Relaxed structures from a DFT study of an In vacancy near the interface of Al2O3 on As-terminated In0.5Ga0.5As(001)

They can include metastable forms and reference structures, such as a clean host or a free molecule. Learned potentials proposed many of the starting structures, and made any amorphous part.

A periodic cell (Al58As56Ga24H4In23O81, net moment 1 μB), relaxed in HSE06:
246
Lattice="11.849 0 0 0 11.7451 0 -0.5169 -0.4714 31.2563" pbc="T T T"
As 7.935 2.09 0.228
As 4.177 4.773 0.216
As 1.171 1.102 0.326
As 8.292 7.59 0.343
H 5.306 5.781 0.368
As 0.672 6.515 0.527
As 3.559 9.299 0.619
As 9.61 9.672 0.676
As 11.325 4.439 1.243
Ga 2.745 11.446 1.539
In 5.89 8.674 1.563
In 5.744 2.982 1.67
Ga 8.592 0.074 1.852
Ga 2.689 5.895 1.862
In 11.69 8.62 1.931
Ga 9.243 5.802 2.027
As 10.228 1.602 2.914
As 4.079 1.362 2.965
As 1.172 4.386 3.129
As 7.409 4.408 3.136
As 4.238 7.265 3.216
As 7.229 10.231 3.204
As 1.399 10.205 3.26
As 10.129 7.388 3.61
In 11.489 -0.032 4.536
Ga 2.609 2.721 4.504
Ga 8.729 2.761 4.517
In 5.617 -0.011 4.63
In 5.719 5.722 4.693
Ga 2.799 8.721 4.659
Ga 8.582 8.834 4.8
In 11.687 5.786 4.91
As 4.018 4.219 6.015
As 1.321 1.311 6.078
As 7.294 1.406 6.069
As 9.983 4.253 6.141
As 4.113 10.213 6.14
As 1.467 7.3 6.213
As 7.247 7.257 6.171
As 10.024 10.264 6.172
Ga 2.721 -0.097 7.595
Ga 8.636 -0.042 7.594
In 5.661 2.824 7.55
In 11.632 2.821 7.581
Ga 2.774 5.734 7.58
Ga 8.643 5.772 7.596
In 5.684 8.741 7.645
In 11.621 8.746 7.616
As 1.376 4.303 9.049
As 7.246 4.315 9.049
As 4.108 1.355 9.073
As 10.03 1.373 9.064
As 4.108 7.205 9.062
As 10.018 7.244 9.065
As 1.373 10.192 9.096
As 7.306 10.217 9.079
Ga 2.746 2.846 10.519
Ga 8.661 2.855 10.488
In 11.597 5.744 10.524
Ga 2.731 8.657 10.523
Ga 8.665 8.738 10.547
In 5.72 -0.09 10.577
In 11.617 -0.085 10.553
In 5.675 5.769 10.571
As 1.355 1.423 11.988
As 7.328 1.436 12.009
As 10.037 4.243 12.015
As 1.331 7.202 11.994
As 7.275 7.256 12.001
As 4.154 10.087 11.969
As 10.053 10.191 12.04
As 4.1 4.273 12.053
Ga 2.767 -0.124 13.292
Ga 8.631 5.737 13.393
Ga 8.728 0.006 13.471
Ga 2.647 5.707 13.476
In -0.214 8.682 13.506
In -0.207 2.831 13.581
In 5.765 2.868 13.551
In 5.72 8.676 13.578
As 4.117 1.271 14.789
As 1.411 10.274 14.812
As 3.99 7.151 14.929
As 9.949 7.16 14.868
As 7.377 10.296 14.885
As 10.107 1.366 15.13
As 1.353 4.279 15.128
As 7.294 4.442 15.051
Ga 8.759 8.805 16.298
Ga 2.832 8.888 16.281
In 5.6 -0.178 16.371
Ga 2.757 2.56 16.401
Ga 8.681 2.949 16.461
In 11.504 5.811 16.481
In -0.1 -0.201 16.596
In 5.494 5.745 16.564
As 0.72 8.009 17.485
As 6.562 7.989 17.511
H 8.417 0.337 17.723
As 4.559 3.53 17.739
As 2.115 0.601 17.774
As 7.308 1.374 17.762
As 10.621 9.5 17.897
As 4.671 9.618 17.871
As 9.995 4.506 18.246
H 1.037 7.718 18.938
Al 3.019 3.938 19.45
O 9.596 -0.236 19.749
O 1.419 4.651 19.766
O 6.887 5.894 19.827
Al -0.158 3.74 19.868
Al 6.92 7.837 19.906
O -0.002 1.953 19.979
Al 8.642 5.706 19.976
Al 1.574 1.046 20.083
Al 7.466 1.734 20.192
O 6.945 9.605 20.2
O 4.512 0.337 20.339
O 8.782 7.479 20.401
Al 10.402 1.046 20.509
O 9.134 2.329 20.53
Al 8.332 10.664 20.52
O 3.833 5.15 20.571
Al 5.625 10.807 20.623
O 2.758 2.487 20.67
O 6.094 2.776 20.725
Al 4.502 1.943 20.795
O 7.122 0.157 20.946
Al 5.486 5.736 20.878
Al 2.146 5.825 21.054
O 5.461 7.501 21.092
O 1.142 -0.133 21.282
O 2.646 7.506 21.415
O 11.154 3.862 21.594
O 8.749 4.949 21.604
O 0.407 6.374 21.611
Al 9.847 8.238 21.662
O -0.299 8.875 21.85
O 9.144 9.868 21.878
Al 9.346 3.317 22.019
Al 4.154 8.305 22.016
O 4.747 10.02 22.027
O 10.51 0.726 22.287
O 6.252 5.115 22.407
Al 1.094 7.84 22.391
Al 0.659 10.387 22.367
O 4.422 2.64 22.525
Al 6.19 3.316 22.474
O 2.001 4.747 22.511
Al 0.205 4.971 22.635
O 7.807 2.542 22.655
Al 2.721 3.183 22.758
Al 7.935 5.88 22.922
O 9.285 7.153 22.986
O 1.94 9.384 23.035
Al 9.75 10.836 23.223
Al 11.427 1.826 23.342
O 1.249 2.411 23.326
Al 4.809 10.959 23.591
O 10.12 2.986 23.673
O 4.115 7.7 23.721
O 5.907 0.733 23.759
O 11.426 10.714 23.825
O 8.486 0.003 24.021
Al 7.488 1.463 24.017
O 3.557 0.489 24.13
O 1.248 7.287 24.09
O 7.101 7.025 24.236
O 6.134 3.14 24.326
O -0.381 5.151 24.327
Al 4.648 1.923 24.445
O 8.336 4.841 24.388
O 6.146 9.991 24.381
O 9.064 9.418 24.519
O 3.225 3.279 24.63
Al 8.818 7.697 24.623
Al 2.593 8.55 24.563
Al 5.403 7.154 24.781
Al 9.979 4.274 24.895
O 3.777 9.941 24.86
O -0.023 1.374 25.019
Al 7.728 10.426 24.964
Al 6.701 4.619 25.116
Al 1.533 2.369 25.233
O 5.127 5.453 25.275
Al 0.829 6.084 25.323
Al -0.109 -0.313 25.406
Al 3.045 -0.321 25.684
O 7.922 1.649 25.803
Al 3.614 4.588 25.821
O 2.478 5.865 25.944
O 9.588 6.963 25.96
Al 5.342 9.81 25.999
O 1.37 10.725 25.978
O 2.482 1.277 26.286
O 4.957 1.969 26.265
O 0.974 3.633 26.289
O 5.357 8.05 26.313
O 2.239 8.406 26.319
O 9.886 3.431 26.443
O 10.35 0.009 26.497
Al 9.547 1.632 26.596
O 7.139 10.208 26.6
Al 6.577 2.321 26.752
O 6.868 4.084 26.764
O 0.31 6.682 26.914
O 4.458 11.094 26.864
Al 10.6 7.523 27.251
O 11.166 9.219 27.283
Al 1.158 9.519 27.366
Al 3.514 2.017 27.542
O 3.527 3.834 27.461
Al 2.169 6.949 27.474
Al 1.104 3.614 28.022
Al 5.249 7.565 28.044
Al 10.645 10.792 28.004
O 3.861 6.488 28.24
Al 9.713 3.667 28.27
Al 7.712 9.986 28.27
O 9.399 1.901 28.359
O 6.919 1.988 28.408
Al 6.804 4.796 28.382
O 8.421 8.435 28.409
O 6.633 6.533 28.452
O 0.47 11.073 28.454
O 1.88 2.094 28.622
Al 4.785 11.198 28.627
O 1.684 5.263 28.713
O 1.809 8.399 28.664
O 9.07 11.087 28.731
O 11.343 4.065 28.771
O 8.506 4.838 28.842
O 10.359 6.716 28.835
O 4.756 9.11 28.758
O 4.472 1.305 28.896
Al 3.652 4.86 28.983
O 6.57 11.146 29.008
Al 8.466 6.838 29.142
O 3.016 10.978 29.135
Al 8.008 0.777 29.21
O 5.447 4.056 29.214
Al -0.054 5.718 29.35
Al 1.612 0.406 29.364
Al 3.118 9.227 29.565
Al 5.699 2.313 29.694
H 9.548 9.373 30.506

A periodic cell (Al58As56Ga24H4In23O81, charge -1), relaxed in HSE06:
246
Lattice="11.849 0 0 0 11.7451 0 -0.5169 -0.4714 31.2563" pbc="T T T"
As 7.928 2.089 0.243
As 4.181 4.769 0.223
As 1.111 1.197 0.301
As 8.291 7.594 0.345
H 5.306 5.786 0.368
As 0.661 6.511 0.543
As 3.539 9.265 0.612
As 9.619 9.675 0.674
As 11.325 4.421 1.249
Ga 2.582 11.45 1.36
In 5.875 8.695 1.563
In 5.705 2.956 1.704
Ga 8.609 0.073 1.841
Ga 2.689 5.89 1.859
In 11.693 8.635 1.935
Ga 9.25 5.793 2.026
As 4.034 1.308 2.931
As 10.238 1.602 2.912
As 1.175 4.373 3.127
As 7.403 4.398 3.132
As 4.237 7.266 3.221
As 1.422 10.204 3.245
As 7.229 10.242 3.208
As 10.124 7.391 3.607
In 11.508 -0.047 4.511
Ga 2.628 2.697 4.472
Ga 8.731 2.756 4.509
In 5.606 0.019 4.611
In 5.72 5.715 4.685
Ga 2.798 8.726 4.658
Ga 8.579 8.838 4.792
In 11.692 5.787 4.891
As 4.015 4.214 6.01
As 1.326 1.308 6.07
As 7.299 1.402 6.073
As 9.987 4.257 6.136
As 4.126 10.217 6.139
As 1.468 7.296 6.214
As 7.249 7.255 6.168
As 10.028 10.268 6.165
In 5.661 2.824 7.537
Ga 2.724 -0.099 7.58
Ga 8.642 -0.042 7.588
In 11.636 2.819 7.563
Ga 2.776 5.728 7.571
Ga 8.647 5.773 7.587
In 5.688 8.74 7.635
In 11.62 8.745 7.602
As 1.378 4.297 9.046
As 7.248 4.314 9.045
As 4.109 1.356 9.07
As 10.036 1.376 9.062
As 4.11 7.204 9.058
As 10.019 7.246 9.064
As 1.375 10.19 9.09
As 7.311 10.214 9.077
In 11.621 -0.085 10.544
Ga 2.748 2.844 10.514
Ga 8.664 2.855 10.48
In 11.599 5.741 10.511
Ga 2.732 8.656 10.513
Ga 8.667 8.738 10.542
In 5.721 -0.09 10.564
In 5.677 5.768 10.562
As 1.356 1.421 11.989
As 7.329 1.435 12.004
As 10.038 4.244 12.011
As 1.332 7.198 11.988
As 7.276 7.255 12
As 4.155 10.088 11.963
As 10.056 10.193 12.038
As 4.102 4.274 12.051
Ga 2.769 -0.126 13.288
Ga 8.632 5.736 13.389
Ga 8.729 0.007 13.465
In 5.766 2.867 13.544
Ga 2.647 5.706 13.47
In -0.213 8.679 13.496
In -0.207 2.833 13.576
In 5.72 8.679 13.569
As 4.12 1.27 14.787
As 1.41 10.269 14.805
As 3.988 7.156 14.923
As 9.95 7.159 14.866
As 7.378 10.296 14.883
As 7.296 4.441 15.049
As 10.104 1.369 15.129
As 1.353 4.278 15.127
Ga 8.759 8.803 16.294
Ga 2.834 8.892 16.277
In 5.601 -0.178 16.369
Ga 2.76 2.558 16.398
Ga 8.678 2.949 16.462
In 11.504 5.812 16.48
In -0.103 -0.203 16.584
In 5.492 5.75 16.552
As 0.718 8.011 17.484
As 6.562 7.99 17.511
H 8.415 0.34 17.731
As 4.56 3.543 17.728
As 2.108 0.594 17.763
As 7.305 1.376 17.77
As 10.62 9.502 17.893
As 4.671 9.62 17.871
As 9.997 4.51 18.251
H 1.032 7.72 18.938
Al 3.023 3.935 19.446
O 9.605 -0.23 19.752
O 1.423 4.654 19.765
O 6.892 5.895 19.828
Al -0.154 3.746 19.872
Al 6.924 7.837 19.905
O 0 1.96 19.973
Al 8.646 5.707 19.984
Al 1.575 1.048 20.071
Al 7.465 1.737 20.202
O 6.955 9.607 20.198
O 4.524 0.332 20.343
O 8.786 7.481 20.403
Al 10.407 1.055 20.514
O 9.133 2.334 20.533
Al 8.343 10.666 20.52
O 2.764 2.473 20.617
O 3.837 5.15 20.568
Al 5.637 10.807 20.633
O 6.087 2.77 20.732
Al 4.491 1.937 20.804
Al 5.489 5.737 20.878
O 7.133 0.156 20.952
Al 2.151 5.824 21.053
O 5.463 7.503 21.088
O 1.139 -0.129 21.275
O 2.652 7.506 21.411
O 11.156 3.866 21.597
O 8.75 4.954 21.613
O 0.411 6.376 21.608
Al 9.852 8.239 21.666
O -0.294 8.877 21.848
O 9.151 9.87 21.878
Al 9.346 3.319 22.026
Al 4.158 8.304 22.02
O 4.759 10.017 22.031
O 10.512 0.742 22.29
O 6.25 5.115 22.405
Al 1.101 7.844 22.388
Al 0.662 10.393 22.368
O 4.405 2.649 22.523
Al 6.183 3.316 22.479
O 2.004 4.754 22.515
Al 0.204 4.978 22.639
O 7.806 2.547 22.659
Al 2.728 3.21 22.828
Al 7.931 5.884 22.932
O 9.291 7.154 22.989
O 1.947 9.388 23.027
Al 9.748 10.835 23.231
O 1.249 2.424 23.346
Al 11.425 1.833 23.355
Al 4.816 10.958 23.597
O 10.119 2.998 23.68
O 4.119 7.697 23.72
O 5.909 0.739 23.75
O 11.425 10.72 23.822
O 8.488 0.01 24.024
Al 7.487 1.469 24.025
O 3.564 0.488 24.129
O 1.251 7.293 24.085
O 7.103 7.043 24.223
O 6.128 3.139 24.324
O -0.381 5.158 24.329
O 8.328 4.844 24.4
O 6.155 10.001 24.389
Al 4.652 1.916 24.465
O 9.066 9.426 24.516
O 3.234 3.288 24.649
Al 8.82 7.704 24.624
Al 2.594 8.558 24.567
Al 5.408 7.154 24.784
Al 9.978 4.283 24.909
O 3.788 9.939 24.855
O -0.03 1.371 25.027
Al 7.735 10.435 24.976
Al 6.7 4.601 25.136
Al 1.518 2.364 25.259
O 5.136 5.453 25.282
Al 0.829 6.095 25.324
Al -0.112 -0.319 25.417
Al 3.048 -0.326 25.684
O 7.914 1.647 25.812
Al 3.621 4.595 25.845
O 2.477 5.864 25.941
O 1.38 10.707 25.933
O 9.589 6.966 25.958
Al 5.349 9.81 26.009
O 2.486 1.272 26.279
O 4.958 1.96 26.272
O 0.966 3.634 26.302
O 5.365 8.048 26.314
O 2.247 8.405 26.319
O 9.88 3.43 26.45
O 10.342 0.005 26.502
Al 9.542 1.627 26.609
O 7.145 10.207 26.607
Al 6.572 2.304 26.782
O 6.863 4.069 26.78
O 0.306 6.692 26.905
O 4.456 11.088 26.868
Al 10.597 7.529 27.258
O 11.162 9.223 27.283
Al 1.161 9.532 27.366
O 3.536 3.832 27.47
Al 2.162 6.95 27.481
Al 3.49 2.01 27.567
Al 1.096 3.608 28.04
Al 5.246 7.559 28.048
Al 10.662 10.8 28.028
O 3.86 6.478 28.233
Al 9.712 3.663 28.284
Al 7.718 9.983 28.279
O 9.4 1.9 28.367
O 6.924 1.977 28.432
Al 6.802 4.791 28.399
O 8.425 8.427 28.401
O 0.51 11.076 28.385
O 6.631 6.527 28.452
O 1.883 2.094 28.608
Al 4.777 11.192 28.64
O 1.676 5.268 28.714
O 1.804 8.396 28.658
O 9.072 11.085 28.734
O 11.339 4.065 28.783
O 8.505 4.835 28.849
O 10.361 6.712 28.837
O 4.752 9.102 28.755
O 4.478 1.3 28.896
Al 3.649 4.856 28.997
O 6.568 11.132 29.017
Al 8.015 0.769 29.239
O 5.448 4.048 29.225
Al 8.467 6.838 29.156
O 3.019 10.971 29.151
Al 1.584 0.397 29.432
Al -0.057 5.714 29.372
Al 3.11 9.22 29.571
Al 5.694 2.304 29.716
H 9.569 9.376 30.509

A periodic cell (Al58As56Ga24H4In23O81, charge -1), relaxed in HSE06:
246
Lattice="11.849 0 0 0 11.7451 0 -0.5169 -0.4714 31.2563" pbc="T T T"
As 4.158 4.621 0.178
As 8.24 7.913 0.182
As 7.994 2.112 0.252
As 0.923 0.79 0.401
H 5.257 5.647 0.407
As 0.503 6.313 0.589
As 9.747 9.798 0.588
As 3.491 9.316 0.667
Ga 9.319 5.534 1.201
As 11.727 2.744 1.535
In 5.9 8.776 1.458
Ga 8.635 0.039 1.682
Ga 2.676 11.397 1.693
In 5.759 2.882 1.799
Ga 2.567 5.711 1.76
In 11.714 8.491 1.854
As 4.114 1.221 3.03
As 10.253 1.397 3.092
As 7.439 4.389 3.099
As 4.227 7.115 3.09
As 1.336 3.982 3.169
As 7.364 10.173 3.165
As 9.986 7.097 3.252
As 1.401 10.009 3.302
Ga 8.684 2.828 4.549
Ga 2.769 2.609 4.631
In 5.697 5.594 4.632
In 11.62 5.631 4.612
Ga 2.855 8.525 4.625
In 5.703 11.572 4.613
Ga 8.7 8.589 4.664
In 11.639 11.511 4.666
As 7.364 1.283 6.044
As 1.404 1.209 6.147
As 4.104 4.125 6.102
As 10.045 4.196 6.134
As 1.434 7.068 6.073
As 7.26 7.145 6.106
As 4.148 10.071 6.11
As 10.028 10.08 6.14
In 11.678 8.573 7.535
In 5.755 2.711 7.557
In 11.659 2.727 7.574
Ga 2.758 5.619 7.557
Ga 8.661 5.702 7.556
In 5.729 8.62 7.608
Ga 2.783 11.505 7.604
Ga 8.675 11.563 7.568
As 10.054 1.263 9.04
As 7.303 4.229 9.047
As 4.112 7.108 9.024
As 10.044 7.154 9.046
As 4.158 1.251 9.066
As 1.389 4.204 9.06
As 1.397 10.044 9.059
As 7.324 10.111 9.067
Ga 2.778 2.746 10.503
Ga 8.701 2.76 10.476
In 5.687 5.677 10.532
In 11.608 5.655 10.515
Ga 2.76 8.553 10.508
Ga 8.693 8.649 10.526
In 11.654 11.547 10.508
In 5.753 11.559 10.572
As 1.371 1.327 11.965
As 7.349 1.359 12
As 4.118 4.192 12.038
As 10.056 4.157 12.015
As 1.347 7.114 11.985
As 7.285 7.173 11.977
As 4.168 10.005 11.96
As 10.071 10.117 12.021
Ga 2.787 -0.198 13.283
Ga 8.641 5.662 13.374
Ga 8.751 -0.061 13.457
In 5.785 2.799 13.537
Ga 2.663 5.625 13.465
In -0.197 8.61 13.482
In -0.182 2.749 13.568
In 5.74 8.604 13.56
As 4.127 1.217 14.783
As 9.952 7.102 14.846
As 1.408 10.214 14.794
As 3.998 7.091 14.912
As 7.388 10.24 14.872
As 7.299 4.388 15.044
As 10.111 1.312 15.13
As 1.36 4.21 15.124
Ga 8.765 8.748 16.282
Ga 2.839 8.839 16.252
In 5.616 -0.224 16.361
Ga 2.766 2.498 16.407
Ga 8.682 2.905 16.462
In 11.506 5.763 16.464
In 5.504 5.709 16.555
In -0.099 11.489 16.584
As 0.72 7.963 17.472
As 6.561 7.965 17.507
As 4.546 3.523 17.741
H 8.413 0.317 17.77
As 2.101 0.544 17.773
As 7.301 1.352 17.786
As 4.652 9.583 17.846
As 10.618 9.449 17.883
As 9.978 4.52 18.262
H 1.032 7.662 18.925
Al 3.01 3.982 19.441
O 9.629 -0.199 19.768
O 1.412 4.703 19.772
O 6.881 5.94 19.846
Al -0.164 3.792 19.887
Al 6.916 7.885 19.907
O -0.007 2.007 19.972
Al 8.636 5.75 19.989
Al 1.562 1.086 20.061
Al 7.458 1.776 20.217
O 6.949 9.662 20.19
O 4.55 0.381 20.345
O 8.777 7.527 20.406
Al 10.407 1.1 20.531
Al 8.351 10.709 20.522
O 9.124 2.372 20.557
O 2.755 2.502 20.566
O 3.827 5.206 20.553
O 6.084 2.812 20.743
Al 5.657 10.866 20.674
Al 4.478 1.993 20.786
Al 5.473 5.794 20.886
O 7.152 0.199 20.988
Al 2.144 5.88 21.05
O 5.455 7.562 21.101
O 1.118 -0.071 21.286
O 2.646 7.562 21.417
O 11.156 3.907 21.618
O 8.74 5.001 21.621
O 0.405 6.425 21.619
Al 9.839 8.286 21.671
O -0.306 8.927 21.847
O 9.138 9.915 21.893
Al 9.333 3.369 22.047
Al 4.147 8.365 22.03
O 4.748 10.081 22.049
O 10.506 0.8 22.313
O 6.231 5.168 22.413
Al 1.093 7.902 22.386
Al 0.64 10.446 22.372
O 4.377 2.713 22.514
Al 6.162 3.366 22.486
O 2.015 4.826 22.523
O 7.789 2.606 22.684
Al 0.211 5.025 22.656
Al 2.729 3.292 22.88
Al 7.91 5.933 22.935
O 9.259 7.209 22.992
O 1.938 9.455 23.026
Al 9.727 10.887 23.245
Al 11.42 1.912 23.36
O 1.236 2.523 23.365
Al 4.782 11.03 23.614
O 10.108 3.066 23.704
O 4.101 7.772 23.736
O 5.884 0.803 23.77
O 11.401 10.748 23.835
O 8.463 0.061 24.037
Al 7.47 1.525 24.044
O 1.233 7.376 24.089
O 3.536 0.57 24.167
O 6.091 3.21 24.333
O -0.383 5.225 24.341
O 7.077 7.092 24.252
O 8.304 4.901 24.401
O 6.115 10.061 24.398
Al 4.642 1.984 24.497
O 9.034 9.473 24.534
Al 8.803 7.747 24.635
Al 2.578 8.626 24.574
O 3.226 3.35 24.682
Al 5.383 7.229 24.811
Al 9.961 4.371 24.923
O 3.754 10.022 24.874
O -0.013 1.405 25.009
Al 7.701 10.484 24.976
Al 6.669 4.677 25.135
Al 1.503 2.415 25.288
O 5.099 5.528 25.303
Al 0.78 6.216 25.34
Al -0.136 -0.271 25.417
Al 3.021 -0.251 25.721
O 7.891 1.717 25.829
Al 3.586 4.671 25.871
O 9.614 6.989 25.932
O 2.419 5.917 25.962
Al 5.313 9.89 26.025
O 1.354 10.786 25.984
O 2.466 1.339 26.34
O 4.949 2.015 26.303
O 0.936 3.654 26.346
O 5.316 8.134 26.336
O 2.234 8.464 26.329
O 10.334 0.098 26.506
O 9.862 3.508 26.458
Al 9.519 1.714 26.623
O 7.104 10.286 26.607
Al 6.56 2.381 26.811
O 6.84 4.144 26.78
O 0.27 6.814 26.917
O 4.408 11.144 26.915
Al 10.521 7.637 27.289
O 11.159 9.325 27.268
Al 1.141 9.572 27.362
O 3.513 3.891 27.491
Al 2.111 7.002 27.512
Al 3.495 2.077 27.598
Al 10.643 10.883 28.019
Al 1.064 3.688 28.073
Al 5.189 7.651 28.071
O 8.561 8.491 28.198
Al 9.691 3.755 28.293
O 3.828 6.546 28.258
Al 7.735 10.025 28.25
O 9.375 1.982 28.377
Al 6.788 4.914 28.378
O 6.614 6.653 28.41
O 6.895 2.042 28.463
O 0.461 11.178 28.473
O 1.853 2.168 28.697
O 1.656 5.342 28.718
O 1.782 8.49 28.676
Al 4.759 11.246 28.684
O 9.054 11.154 28.717
O 11.316 4.13 28.811
O 8.488 4.949 28.81
O 4.684 9.191 28.795
O 4.469 1.369 28.936
O 10.359 6.79 28.864
Al 3.631 4.916 29.012
O 6.563 11.16 29.016
Al 8.472 6.96 29.111
Al 7.983 0.818 29.238
O 5.458 4.149 29.218
O 2.981 11.086 29.256
Al 1.553 0.506 29.439
Al -0.084 5.783 29.456
Al 3.055 9.311 29.625
Al 5.672 2.409 29.752
H 9.72 9.633 30.455

A periodic cell (Al58As56Ga24H4In23O81, charge -2, net moment 1 μB), relaxed in HSE06:
246
Lattice="11.849 0 0 0 11.7451 0 -0.5169 -0.4714 31.2563" pbc="T T T"
As 7.983 2.094 0.242
As 4.17 4.793 0.225
As 1.067 1.171 0.292
As 0.763 6.706 0.359
As 8.028 7.877 0.438
H 5.257 5.831 0.474
As 3.447 9.486 0.648
As 10.865 4.922 0.707
As 9.591 9.77 0.753
Ga 2.689 11.62 1.589
In 5.693 3.067 1.682
In 5.704 8.837 1.677
Ga 8.596 0.134 1.905
Ga 2.504 5.717 1.906
Ga 9.039 6.038 1.892
In 11.755 8.605 1.918
As 10.258 1.655 2.937
As 4.122 1.419 3.041
As 1.183 3.975 3.044
As 7.418 4.468 3.11
As 4.123 7.224 3.179
As 1.371 10.273 3.282
As 7.246 10.261 3.266
As 10.152 7.37 3.574
Ga 8.768 2.83 4.516
In 11.526 0.053 4.576
Ga 2.738 2.914 4.571
Ga 2.776 8.732 4.634
In 5.643 0.017 4.665
In -0.064 5.613 4.657
In 5.721 5.79 4.651
Ga 8.651 8.835 4.798
As 1.418 1.378 6.088
As 7.33 1.447 6.084
As 4.154 4.283 6.123
As 10.037 4.302 6.127
As 1.423 7.235 6.113
As 4.111 10.22 6.138
As 7.277 7.283 6.164
As 10.064 10.293 6.18
In 11.671 2.838 7.55
Ga 2.733 -0.077 7.587
Ga 8.665 -0.02 7.584
In 5.742 2.85 7.604
Ga 2.789 5.779 7.552
Ga 8.683 5.798 7.57
In 11.657 8.719 7.554
In 5.701 8.762 7.619
As 1.406 4.325 9.04
As 4.139 1.368 9.08
As 10.066 1.397 9.059
As 7.319 4.344 9.082
As 4.125 7.234 9.057
As 10.046 7.268 9.061
As 1.393 10.176 9.074
As 7.326 10.233 9.073
In 11.643 -0.089 10.518
Ga 2.769 2.862 10.502
Ga 8.713 2.869 10.496
In 5.695 5.786 10.549
In 11.622 5.754 10.499
Ga 2.755 8.674 10.513
Ga 8.687 8.754 10.529
In 5.744 -0.077 10.566
As 1.375 1.425 11.972
As 7.359 1.444 12.006
As 4.125 4.288 12.048
As 10.077 4.26 12.025
As 1.354 7.206 11.985
As 7.298 7.268 11.995
As 4.178 10.101 11.968
As 10.077 10.204 12.033
Ga 2.785 -0.116 13.279
Ga 8.652 5.746 13.383
Ga 8.751 0.012 13.461
In 5.788 2.876 13.534
Ga 2.666 5.714 13.463
In -0.197 8.68 13.483
In -0.178 2.831 13.57
In 5.743 8.688 13.562
As 4.14 1.276 14.776
As 1.427 10.268 14.793
As 4.006 7.17 14.915
As 9.97 7.165 14.868
As 7.403 10.299 14.884
As 7.317 4.449 15.044
As 10.123 1.374 15.126
As 1.378 4.278 15.123
Ga 8.78 8.805 16.299
Ga 2.85 8.898 16.274
In 5.622 -0.171 16.357
Ga 2.782 2.558 16.39
Ga 8.695 2.953 16.456
In 5.504 5.756 16.533
In 11.525 5.806 16.472
In -0.092 -0.211 16.565
As 0.741 8.005 17.482
As 6.58 7.988 17.509
H 8.419 0.353 17.729
As 2.122 0.575 17.733
As 4.578 3.558 17.709
As 7.31 1.39 17.763
As 10.646 9.497 17.897
As 4.697 9.626 17.867
As 10.021 4.497 18.249
H 1.06 7.712 18.935
Al 3.037 3.912 19.431
O 9.6 -0.246 19.727
O 1.436 4.631 19.76
O 6.9 5.873 19.816
Al -0.132 3.717 19.87
Al 6.927 7.811 19.903
Al 1.595 1.008 20.042
O 0.014 1.926 19.96
Al 8.656 5.688 19.971
Al 7.451 1.723 20.202
O 6.956 9.574 20.21
O 4.511 0.299 20.355
O 8.795 7.456 20.396
Al 10.41 1.034 20.486
O 9.136 2.31 20.507
O 2.77 2.429 20.542
Al 8.342 10.645 20.5
O 3.843 5.116 20.573
Al 5.623 10.767 20.616
O 6.056 2.746 20.721
Al 4.469 1.903 20.815
O 7.125 0.13 20.923
Al 5.495 5.711 20.868
Al 2.156 5.78 21.062
O 5.465 7.474 21.084
O 1.191 -0.175 21.26
O 2.66 7.452 21.448
O 11.168 3.836 21.593
O 8.765 4.94 21.603
O 0.413 6.341 21.608
Al 9.88 8.211 21.645
O -0.267 8.837 21.846
O 9.185 9.846 21.834
Al 9.347 3.297 21.99
Al 4.166 8.254 22.046
O 4.721 9.978 22.008
O 10.545 0.709 22.258
Al 0.704 10.343 22.347
O 6.265 5.097 22.389
Al 1.105 7.782 22.433
O 4.376 2.631 22.521
Al 6.163 3.308 22.461
O 1.986 4.696 22.516
O 7.789 2.534 22.604
Al 0.195 4.959 22.65
Al 2.728 3.195 22.932
Al 7.952 5.878 22.927
O 9.347 7.131 22.98
O 1.937 9.319 23.074
Al 9.77 10.818 23.186
Al 11.423 1.783 23.367
O 1.248 2.377 23.445
O 10.1 2.933 23.632
Al 4.766 10.924 23.568
O 5.883 0.702 23.698
O 4.149 7.662 23.752
O -0.39 10.721 23.783
O 8.478 0.012 23.909
Al 7.454 1.455 23.966
O 3.54 0.463 24.134
O 1.261 7.179 24.114
O 7.148 7.069 24.169
O 6.147 3.1 24.303
O -0.384 5.091 24.342
O 6.118 9.958 24.322
O 8.356 4.825 24.391
Al 4.658 1.875 24.472
O 9.054 9.448 24.453
Al 8.845 7.723 24.594
Al 2.594 8.462 24.615
O 3.279 3.293 24.68
Al 5.478 7.171 24.809
Al 9.985 4.199 24.863
O 3.753 9.908 24.859
Al 7.697 10.455 24.862
O -0.129 1.362 25.105
Al 6.747 4.545 25.147
Al 1.464 2.388 25.346
O 5.236 5.457 25.259
Al -0.11 -0.376 25.396
Al 0.886 5.961 25.409
Al 3.022 -0.338 25.697
O 7.906 1.56 25.752
Al 3.724 4.627 25.839
O 2.578 5.887 25.957
O 9.535 7.056 25.995
Al 5.317 9.824 25.968
O 1.357 10.69 25.992
O 5.007 1.862 26.249
O 2.468 1.284 26.296
O 9.924 3.246 26.34
O 0.999 3.747 26.323
O 5.468 8.086 26.327
O 10.27 -0.222 26.386
Al 9.574 1.439 26.425
O 2.194 8.352 26.352
O 7.106 10.382 26.497
Al 6.605 2.236 26.776
O 6.963 3.99 26.764
O 4.418 11.091 26.843
O 0.285 6.569 26.952
Al 10.622 7.388 27.298
O 3.805 3.835 27.406
O 11.14 9.107 27.411
Al 1.143 9.456 27.396
Al 3.509 2.074 27.552
Al 2.253 6.878 27.625
Al 10.592 10.726 27.993
Al 9.841 3.345 28.132
Al 1.114 3.841 28.116
Al 5.526 7.706 28.141
O 9.508 1.623 28.216
Al 7.473 10.189 28.19
O 4.092 6.6 28.285
O 7.019 2.069 28.448
O 0.39 11.13 28.407
Al 7.014 4.567 28.458
O 6.755 6.284 28.484
O 7.269 8.555 28.521
O 1.861 2.21 28.585
O 2.048 5.253 28.62
Al 4.69 11.236 28.616
O 11.279 4.139 28.714
O 1.839 8.415 28.699
O 8.99 10.934 28.714
O 9.783 6.865 28.84
O 4.706 9.25 28.765
O 4.468 1.35 28.882
O 8.728 4.427 28.908
Al 3.839 4.916 28.934
O 6.48 -0.385 28.965
O 2.921 11.059 29.097
Al 8.042 0.779 29.244
Al 1.531 0.495 29.324
O 5.558 4.024 29.291
Al 8.052 7.211 29.291
Al 3.097 9.3 29.582
Al 5.721 2.286 29.739
Al 10.284 5.327 29.758
H 9.419 9.492 30.548
